Calculated properties

1. the 180° domain wall on (010) in polar orthorhombic (Pca21) HfO2, with the tetragonal pattern reversed and the polar layers in register, which is locally Pbca, strained across the polar axis by 0% along a and -3% along b: HSE06 on r2SCAN+rVV10 geometries (remark: not checked against measurements) wall energy -59.6 mJ/m², barrier for the whole wall to move one step (with oxygen staying in its cation tetrahedron) 594.8 mJ/m²